With Hartree-Fock, we obtain for Ga₂Al₅As₂Sb₅ (R3m, No. 160) a K0 of 65 GPa.